Na2LiAgBe4Sb4 in C2/m
functional: PET-OMat-S (machine-learned potential)
remark: doubtful: the cell and its end members may not have kept one structure
energy of mixing from NaLiBe2Sb2 and NaAgBe2Sb2 in the P-3m1 structure: 8.045 meV/atom